Computed values

Calculations on the gas-phase reaction Se(NEtMe)2 → Se(NHMe)(NEtMe) + C2H4 with transition-state theory on r2SCAN-D4//PBE0-D3(BJ) (remark: not checked against measurements) yield a log10(k∞/s⁻¹) at 200 °C of -13.9, a log10(k∞/s⁻¹) at 300 °C of -9.2 and a log10(k∞/s⁻¹) at 400 °C of -5.8.

With PBEsol ΔSCF on r2SCAN geometries, we obtain for V_B in zinc-blende BAs (charge -3, atom: B with 4 As at 2.05 to 2.08 Å, 3.4 Å from the defect) (remark: such values missed their lab check, which had only other elements) a B 1s core-level binding energy shift from the defect-free crystal of -1.27 eV.